formula & system & theory & remark & result \\
\hline
amorphous In-Zn-O with In:Zn = 1:1 & In atom (bonded to 5 O; 2.95 Å from the defect) at interstitial H (charge -1; as a hydroxyl; nearest metals Zn at 2.5 Å, Zn at 2.5 Å, In at 2.6 Å, In at 2.9 Å and In at 3.1 Å) & r2SCAN & not checked against measurements; a learned potential made the glass; it may ionize in a larger cell; metals trap two of the electrons, and in HSE06 such forms are almost never as stable as charge +1; includes a lasting rearrangement of the glass; without the cell's charged background, about 0.2 eV higher per unit of positive charge; with the core hole its sign may differ & initial-state In 1s core-level binding energy shift relative to the In average in the defect-free film 0.06 eV; defect-induced initial-state shift in the In 1s binding energy of the same atom 0.20 eV \\
gas-phase reaction AlMeCl2(CO) → AlMeCl2 + CO & - & a collision-limit estimate on PBE0-D3(BJ) & not checked against measurements & log10 k$_∞$ (s⁻¹), upper bound, 200 °C 12.6 \\